compound  space group  case  experimental value  method  remark  result
rocksalt cadmium sulfide  -  -1% biaxial strain parallel to (001)  unstrained CdS (wurtzite, P63mc): band gap = 2.53 eV (300 K)  AM05  doubtful: the gap is so narrow that the bands may be crossed or inverted  computed band gap 0.08 eV
Ga4PAs2Sb  I-4  -  -  HSE06 hybrid DFT  -  computed band gap 1.19 eV
CdZn4Te5  P3m1, #156  -  -  SOGGA  -  volume 28.8 Å³ per atom
Ag5AuO4  C2/m, #12  -  -  r2SCAN meta-GGA  -  mean distance from Au to its 2 nearest neighbours 1.986 Å; mean distance from Ag to its 2 nearest neighbours 2.039 Å
CdCN2  R-3m  -  -  OFR2  -  computed smallest direct gap 2.294 eV
cobalt disilicide  Cmce, #64  -  CoSi2 (fluorite, Fm-3m): resistivity = 15 μΩ cm (298 K, approximate)  DFT (PBEsol)  -  resistivity at 300 K 8.7 μΩ cm
CaAu2AgZn2  P-3m1, #164  -  -  r2SCAN meta-GGA  -  computed band gap 0.00 eV
RbScIn2Cl6  R3, #146  -  -  DD-r²SCANH  -  computed smallest direct gap 5.146 eV